DFT results

Q: What does rev-vdW-DF2 give for boron nitride (P-6m2) ((0001) biaxial strain, ε = -4.5%) (remark: doubtful)?
A: The lattice constant c is 6.501 Å.
Experiment gives unstrained BN (α, hexagonal, P-6m2) a = 2.504, c = 6.661 Å.

Q: What does PBEsol give for lonsdaleite silicon (uniaxial strain ε = +2.4% along [11-20])?
A: The lattice constant c is 6.305 Å, the density is 2.295 g/cm³, the mean distance to the nearest neighbour is 2.350 Å, the shortest distance from Si to its first shell of neighbours is 2.350 Å, the longest distance from Si to its first shell of neighbours is 2.368 Å and the mean transverse strain is -0.517 %.
Measurements on unstrained Si (α) find a density of 2.33 g/cm³ (298 K). Measurements on unstrained Si (δ, hP4, P63/mmc) find a = 3.8, c = 6.28 Å (metastable, decompressed from β-Si).